Calculated properties

According to DFT (PBE), SrAl3Ga (Cccm) has a V/N of 22.3 Å³/atom.
At the B3LYP level, Na2La2Sn3O10 (I4/mmm) shows a computed minimum direct band gap of 3.788 eV.